First-principles data

crystal; space group; case; functional; formation energy [eV]
AlCSc₂Y; P4/mmm; Alᵢ⁰, supercell size: 30 atoms, reference: pure elements; PET-OMAD-S (machine-learned potential); 1.12